DFT results

[BEEF-vdW] cubic double perovskite strontium aluminum niobate, Na replacing Nb, 1 of 4 replaced: substitution energy = 11.82 eV